Simulation summary

reaction SiCl3N(CH3)2* → N(CH3)2* + SiCl3* on Si/Ti-terminated C54-TiSi2(131) (axes a < b < c)
functional: RPBE//rev-vdW-DF2
remark: only an estimate, as no saddle converged; further bonds break past the saddle
saddle-point energy with respect to the gaseous reactant: 1.03 eV